{"formula": "gaseous TeH(NHMe)⁻", "case": "doublet, in loosely held pieces, anion of: hydrido(methylamido)tellurium", "xc": "ωB97X-D3(BJ)", "zero-point energy [eV]": 1.512, "lowest harmonic wavenumber [cm-1]": 37, "highest harmonic wavenumber [cm-1]": 3327}
{"formula": "RhCl_ads on rhodium (111)", "xc": "rev-vdW-DF2", "net Bader charge on the adsorbate [e]": -0.21, "work function change on adsorption (one adsorbate per 1.01 nm²) [eV]": -0.11, "highest harmonic wavenumber of the adsorbate [cm-1]": 238}
{"formula": "amorphous gallium zinc oxide with an atomic Ga:Zn ratio of 2:1", "case": "O atom (bonded to 2 Ga and 1 Zn; 2.75 Å from the defect) at an O vacancy holding two H (charge +2; as one H on metal and a hydroxyl; the missing O was bonded to 3 Ga; nearest metals Ga at 1.6 Å, Ga at 2.0 Å, Ga at 2.3 Å, Zn at 3.1 Å and Ga at 3.2 Å)", "xc": "HSE06 on r2SCAN geometries", "remark": "such values missed their lab check; a learned potential made the glass", "quadrupole coupling C_Q of ¹⁷O [MHz]": 4.57}
{"formula": "ZrO₂", "sg": "Pca2₁, #29", "case": "Li in an interstitial position, using elemental reference phases for the atomic chemical potentials", "xc": "r2SCAN with HSE06 band edges", "remark": "a lower state may be missing; not checked against measurements", "formation energy with Fermi level in mid gap [eV]": -0.68, "most stable charge with Fermi level in mid gap [e]": 1}
{"formula": "GaN", "case": "O in an interstitial position", "xc": "DD-RSH-CAM", "remark": "a lower state may be missing; this method missed its lab check on levels", "zero phonon line (electron capture at charge +1) [eV]": 2.02, "relaxation energy (electron capture at charge +1) [eV]": 0.99, "mean phonon energy (electron capture at charge +1) [meV]": 77, "lower bound on the Huang Rhys factor (electron capture at charge +1)": 13.0, "classical barrier to nonradiative capture (electron capture at charge +1) [eV]": 0.26, "emission peak if radiative (electron capture at charge +1) [eV]": 1.02}
{"formula": "amorphous gallium zinc oxide with an atomic Ga:Zn ratio of 1:2", "case": "O atom (bonded to 1 Ga and 3 Zn; 3.60 Å from the defect) at an O vacancy holding one H (charge +1; as H on metal; the missing O was bonded to 4 Zn; nearest metals Zn at 1.8 Å, Zn at 2.0 Å, Zn at 2.5 Å, Zn at 3.0 Å and Ga at 3.0 Å)", "xc": "DFT-r2SCAN", "remark": "such values missed their lab check; a learned potential made the glass", "quadrupole coupling C_Q of ¹⁷O [MHz]": -1.90, "field-gradient asymmetry η": 0.78}
{"formula": "amorphous InGaZnO4 with 6.9 OH per nm²", "case": "reaction [C4H9S]* + Hf(NMe2)4 → NMe2* + [C4H9S]Hf(NMe2)3 (Hf(NMe2)4 = tetrakis(dimethylamido)hafnium) at a full inhibitor layer of butanethiol (bound by BuSH + OH* → C4H9S* + H2O; 5.2 per nm²), 1.16 nm² cell, gas at 10 Pa", "xc": "transition-state theory on r2SCAN+rVV10", "remark": "not checked against measurements; a higher saddle may lie on the way; from a constrained structure, not a true saddle; one patch of a glass that a learned potential made; the separated products may be too high; the slab has a lower form; with estimated vibrations", "log10 of the net rate per site in s⁻¹, ignoring competing reactions (150 °C)": -25.1, "log10 of the net rate per site in s⁻¹, ignoring competing reactions (250 °C)": -21.4, "log10 of the net rate per site in s⁻¹, ignoring competing reactions (350 °C)": -18.9}
{"formula": "YIr₃B₂", "sg": "P6/mmm, #191", "case": "at the r2SCAN equilibrium geometry", "xc": "r2SCAN + Boltzmann transport with a constant mean free path", "remark": "not checked against measurements", "transverse orbital magnetoresistance Δρ/ρ (averaged over three axes, with field times mean free path at 100 T nm) [%]": 1.7, "transverse orbital magnetoresistance Δρ/ρ (averaged over three axes, with field times mean free path at 1000 T nm) [%]": 45, "longitudinal orbital magnetoresistance Δρ/ρ (averaged over three axes, with field times mean free path at 100 T nm) [%]": 0.76, "longitudinal orbital magnetoresistance Δρ/ρ (averaged over three axes, with field times mean free path at 1000 T nm) [%]": 12}
{"formula": "adsorbed SiO on Mo(110) with preadsorbed Si at 16.9 atoms/nm²", "case": "supercell area of 1.12 nm²", "xc": "rev-vdW-DF2", "net Bader charge on the adsorbate [e]": -0.66, "work function change on adsorption [eV]": 0.15, "highest harmonic wavenumber of the adsorbate [cm-1]": 667}
{"formula": "amorphous indium zinc oxide with an atomic In:Zn ratio of 1:1", "case": "O atom (bonded to 2 In and 2 Zn; 3.81 Å from the defect) at an O vacancy holding one H (charge -1; as H on metal; the missing O was bonded to 2 In and 1 Zn; nearest metals In at 1.9 Å, Zn at 2.1 Å, In at 2.2 Å, In at 3.2 Å and Zn at 3.6 Å)", "xc": "DFT-r2SCAN", "remark": "not checked against measurements; a learned potential made the glass; the structure isn't a minimum in HSE06; it may ionize in a larger cell; metals trap two of the electrons, and in HSE06 such forms are almost never as stable as charge +1; without the cell's charged background, about 0.2 eV higher per unit of positive charge; with the core hole its sign may differ", "initial-state O 1s binding-energy shift (relative to its element's mean in the defect-free film) [eV]": -0.03, "initial-state O 1s binding-energy shift (relative to the same atom without the defect) [eV]": 0.07}
{"formula": "alpha-Al₂O₃", "sg": "R-3c, #167", "case": "substitutional Pd on the Al site, charge +1, atom: O with 3 Al at 1.86 to 1.98 Å and 1 Pd at 1.98 Å, 2.0 Å from the defect", "xc": "PBEsol ΔSCF on r2SCAN geometries", "remark": "such values missed their lab check", "core-level O 1s binding-energy shift (relative to the perfect crystal) [eV]": 0.48}
{"formula": "O vacancy near the interface of amorphous Al₂O₃ on bixbyite In₂O₃(001)", "case": "0.1 Å into the amorphous Al2O3 from interface 1, at a site bonded to 2 Al + 2 In, Fermi level at the VBM of bixbyite In2O3, against O2 molecules", "xc": "DFT-HSE06", "remark": "one site in one model; a nearby site is lower; a lower state of another sort isn't counted; not converged with the cell's size; a lower structure may be missing; not checked against measurements", "formation energy (charge +2) [eV]": -1.33}
{"formula": "beta-V₂H", "sg": "C2/m, #12", "case": "lattice parameters b < a < c", "xc": "PBEsol + Boltzmann transport with electron-phonon scattering", "remark": "the same calculation in r2SCAN missed its lab check on Hall coefficients for a constant mean free path; the lattice has imaginary phonons at 295 K in one or more functionals", "ordinary weak-field Hall coefficient at 295 K (negative if electron-like) (averaged over directions) [×10⁻¹⁰ m³/C]": 1.55, "phonon-limited Hall mobility at 295 K (from the means over directions) [cm²/(V s)]": 8.2}
{"formula": "Ni", "sg": "Fm-3m, #225", "case": "H bound to a monovacancy, ferromagnetic phase, 5 Ni in the first coordination shell of H", "xc": "r2SCAN on rescaled RPBE geometries", "remark": "this functional tends to overestimate metals' moments", "binding energy of interstitial H to the vacancy (positive if they attract, without zero-point energy) [eV]": 0.32, "binding energy of interstitial H to the vacancy (positive if they attract, with zero-point energy from RPBE) [eV]": 0.33}
{"formula": "Br⁻ formation from gaseous MoO₂Br by electron-induced ion-pair dissociation, leaving MoO₂⁺", "xc": "B2GP-PLYP-D3(BJ)//ωB97X-D3(BJ)", "remark": "not checked against measurements; spin-contaminated", "thermochemical threshold energy at 0 K [eV]": 9.43}
{"formula": "the first intermediate in the aqueous cleavage of the Si-Ge bond of Si(GeH3)2(OH)-GeH3 (a cluster model of SiGe) by HF", "case": "3 further explicit waters, etchant at 1 mol/L, associative path; at this point: adduct", "xc": "ωB97M-V/SMD//B3LYP-D4", "Si-Ge Wiberg bond order (bond to the leaving group)": 0.76, "intrinsic atomic orbital charge on the central Si [e]": 0.86, "intrinsic atomic orbital charge on the leaving Ge [e]": 0.01, "Si-F Wiberg bond order (new bond)": 0.35}
{"formula": "Si", "case": "substitutional Al impurity paired with a substitutional Sn impurity, minimum-energy configuration at every charge state", "xc": "DFT-HSE06", "relaxation volume (charge 0) [Å³]": 16.7, "slope of the formation energy with tensile biaxial strain in the (001) plane (charge 0) [meV/%]": -128, "slope of the formation energy with tensile strain under uniaxial stress along [110] (charge 0, minimum over orientations) [meV/%]": -89, "slope of the formation energy with tensile strain under uniaxial stress along [110] (charge 0, maximum over orientations) [meV/%]": -31}
{"formula": "gas-phase reaction Mo((CH3)3CN)2Cl2 → Mo((CH3)3CN)Cl2 + (CH3)3CN", "xc": "RPBE//PBE0-D3(BJ)", "remark": "not checked against measurements; a species has a lower, rearranged form", "reaction enthalpy at 298 K [kJ/mol]": 406.8}
{"formula": "gaseous GeH2MeCl", "case": "name: chloro(methyl)germane", "xc": "binary-encounter-Bethe (BEB) theory on Hartree-Fock orbitals with an ωB97M-V threshold", "remark": "not checked against measurements", "total electron-impact ionization cross section at 100 eV [Å²]": 9.58, "total electron-impact ionization cross section at 200 eV [Å²]": 7.31, "total electron-impact ionization cross section at 500 eV [Å²]": 4.15, "total electron-impact ionization cross section at 1000 eV [Å²]": 2.48}
{"formula": "bond cleavage in HCOOH* yielding HCOO* and H* on the (0001) facet of Ru after preadsorption of 1.9 C5H4Et per nm²", "case": "supercell area of 1.59 nm²", "xc": "RPBE//rev-vdW-DF2", "activation barrier from the adsorbed reactant [eV]": 0.22, "reverse activation barrier from the separately adsorbed products [eV]": 1.20}
{"formula": "wurtzite Ga₀.₇₅Sc₀.₂₅N doped with 8.33% Y on the cation sites", "case": "fully relaxed, single Ga₃₂Sc₁₂Y₄N₄₈ SQS", "xc": "r2SCAN+rVV10", "remark": "not checked against measurements", "longitudinal sound speed along c at open circuit [km/s]": 6.96}
{"formula": "one H2 molecule on free-standing monolayer h-BN with a divacancy", "case": "physisorbed", "xc": "r2SCAN+rVV10", "remark": "the molecule can also react with the sheet", "distance of its centre of mass from the sheet's mid-plane [Å]": 2.82, "lateral distance of its centre of mass from the defect's centre [Å]": 0.22, "acute angle between the molecule's axis and the sheet's normal [degrees]": 33, "Bader charge of the molecule [e]": 0.00, "shortest distance from the molecule's H to the sheet's N [Å]": 2.89, "shortest distance from the molecule's H to the sheet's B [Å]": 3.32}
{"formula": "wurtzite GaN co-doped with Li (12.5% of cation sites) and Nb (12.5% of cation sites)", "case": "zero stress, single Ga₃₆Li₆Nb₆N₄₈ SQS, lowest-energy unconstrained switching path found, 48 f.u. reversed", "xc": "DFT-r2SCAN", "remark": "not checked against measurements; the saddle is unconfirmed", "switching barrier [meV per formula unit]": 63.5}
{"formula": "amorphous In-Ga oxide (In:Ga = 3:1)", "case": "O atom (bonded to 2 In and 1 Ga; 3.08 Å from the defect) at an O vacancy holding one H (charge +1; as H on metal; the missing O was bonded to 4 In; nearest metals In at 2.0 Å, In at 2.4 Å, In at 2.5 Å, In at 2.6 Å and In at 3.2 Å)", "xc": "DFT-r2SCAN", "remark": "such values missed their lab check; a learned potential made the glass", "quadrupole coupling C_Q of ¹⁷O [MHz]": 4.03, "field-gradient asymmetry η": 0.68}